Computed values

* strontium titanium niobium oxide (Sr₂TiNbO₆) [P4/mmm, No. 123], +1% isotropic strain within the (001) plane: DFT-PBE calculated band gap 0.00 eV